Calculated properties

Crystal  Space group  Functional  Result
Ge2IrSc3Y3  Amm2  DFT (r2SCAN)  Y 4d orbital occupancy per atom 2.1; barycentre of the filled part of the Y 4d band referenced to the Fermi energy -1.81 eV; Sc 3d orbital occupancy per atom 1.7; barycentre of the filled part of the Sc 3d band referenced to the Fermi energy -1.74 eV; Ir 5d orbital occupancy per atom 8.0; barycentre of the filled part of the Ir 5d band referenced to the Fermi energy -2.93 eV
PbTe3  P4/nmm  hybrid DFT (HSE06)  calculated E_gap 0.00 eV
FeMn2Nb3  P4/mmm  DFT (r2SCAN)  intensity reflection coefficient at 450 nm 61 %; intensity reflection coefficient at 550 nm 62 %; intensity reflection coefficient at 633 nm 62 %; intensity reflection coefficient at 650 nm 62 %
ScSe  P63/mmc  DFT (r2SCAN)  N(E_F) 0.45 per eV per atom